- B2 CaCd: PBE density of states within about 0.2 eV of the Fermi energy 0.644 states/eV per atom
- ordered TaAs₀.₅P₀.₅ [Imm2], under biaxial strain of -0.75% in the (001) plane: TPSS density of states within about 0.2 eV of the Fermi energy 0.132 states/eV per atom
- CaY₂CrO₆ [R3̄], under biaxial strain of -3% in the (0001) plane: PBE density of states within about 0.2 eV of the Fermi energy 0.561 states/eV per atom, spin polarization ratio near the Fermi energy 100 %, largest local spin magnetic moment μ_spin 1.757 Bohr magnetons
- Ba₂TaIrO₆ [P4/mmm]: LDA density of states within about 0.2 eV of the Fermi energy 0.286 states/eV per atom
- Ge₂SiC [P3m1]: GFN1-xTB (tight binding) density of states within about 0.2 eV of the Fermi energy 0.455 states/eV per atom, Fermi velocity averaged over the Fermi surface 5.206 10⁵ m/s
- Au₃Se₂ [P4̄2₁m]: LAK density of states within about 0.2 eV of the Fermi energy 0.758 states/eV per atom
- Hf₄C₃N [Cmmm], uniaxial ε_[100] = +3%, ε_⊥ = 0: PBE density of states within about 0.2 eV of the Fermi energy 0.166 states/eV per atom
- Cu₄CoNiSn₂ [Amm2], -1.2% uniaxial deformation along [001]: LDA density of states within about 0.2 eV of the Fermi energy 0.568 states/eV per atom, energy relative to the unstrained structure 0.869 meV/atom, uniaxial tensile stress (negative in compression) -1.825 GPa
- Pb₄C₃Ge [P3m1]: r2SCAN density of states within about 0.2 eV of the Fermi energy 0.277 states/eV per atom
- B31 NiSi, (001) plane strained biaxially by -1.5%, remaining dimensions unchanged: PBEsol density of states within about 0.2 eV of the Fermi energy 0.242 states/eV per atom, energy relative to the unstrained structure 8.019 meV/atom, average in-plane normal stress (+ tensile, − compressive) -7.331 GPa
- AuTlSe₂ [I4̄m2], under biaxial strain of -1% in the (001) plane: PBEsol density of states within about 0.2 eV of the Fermi energy 0.667 states/eV per atom, Fermi velocity averaged over the Fermi surface 4.528 10⁵ m/s, energy relative to the unstrained structure 0.296 meV/atom, average in-plane normal stress (+ tensile, − compressive) -0.219 GPa
- Sn₂Al [I4/mmm], in the In₂Al lattice: PBE (remark: doubtful: the k-mesh, or the interpolation on it, may be too coarse) density of states within about 0.2 eV of the Fermi energy 0.570 states/eV per atom, Fermi velocity averaged over the Fermi surface 10.91 10⁵ m/s
- Li4CaMgSi2 [R3m]: PBEsol+D3 density of states within about 0.2 eV of the Fermi energy 0.161 states/eV per atom
- ZnSiN2 [P-6m2]: PBEsol (remark: doubtful) density of states within about 0.2 eV of the Fermi energy 0.107 states/eV per atom
- WC-type NbN [P-6m2]: BLYP density of states within about 0.2 eV of the Fermi energy 0.119 states/eV per atom, total energy with respect to the NaCl-type structure -209.0 meV/atom
- Cu4VO4 [I-4]: LDA density of states within about 0.2 eV of the Fermi energy 0.480 states/eV per atom